Simulation summary

Task: estimate the optB88-vdW result for neutral Pt_Se (site 5 of 6) in hafnium zirconium platinum selenide (HfZrPtSe6) (P3m1) (vs. pure elements, 36 atoms/cell) (remark: doubtful: it includes the strain energy of another functional's geometry).
Answer: ΔEf 1.60 eV

Task: estimate the BEEF-vdW result for intermetallic IrRh2Co4Ni (I4/mmm).
Answer: near-Fermi-level density of states (DOS, window half-width ≈ 0.4 eV) 1.407 states/eV per atom, degree of spin polarisation around EF -33.03 % and max. atomic spin moment ms 1.671 Bohr magnetons

Task: estimate the r2SCAN+SOC result for the (110) facet of Ge2SnTe4 (C2/m) (15.5 Å thick film) (remark: doubtful: it includes the strain energy of another functional's geometry).
Answer: specific surface energy 0.17 J m⁻²

Q: What does GGA-PBEsol give for CaZnPH (R-3m)?
A: The formation energy from the elements is -0.73 eV atom⁻¹.